Within r2SCAN meta-GGA, silicon in an interstitial position (Siᵢ) in orthorhombic Pd₆Al₅ in Immm is found to have a relaxation volume of one Si interstitial of 7.4 Å³ and a Δμ_tot of the cell upon incorporation of a single Si atom of 0.00 Bohr magnetons.
A silicon self-interstitial (Siᵢ) in B20 CoSi was studied in r2SCAN meta-GGA, where its relaxation volume of one Si interstitial equals 20.8 Å³ and its Δμ_tot of the cell upon incorporation of a single Si atom equals 0.00 Bohr magnetons.